Computed values

Calculations on the F_O-Vac_O complex in monoclinic HfO2 (charge -2, spin 1/2, on the O site with 4 Hf at a mean 2.20 Å and the O site with 3 Hf at a mean 2.08 Å, about C1 symmetry, nucleus: Hf with 7 O at 2.06 to 2.23 Å, 3.95 Å from the atom with the most spin) with r²SCAN on HSE06 geometries (remark: hardly checked against measurements for such a metal; the orbital term is left out, and may be large; the isotropic part lacks core polarization) yield an isotropic ¹⁷⁷Hf hyperfine coupling a of 19.0 MHz and an axial ¹⁷⁷Hf hyperfine coupling b (A∥ = a + 2b) of -0.79 MHz.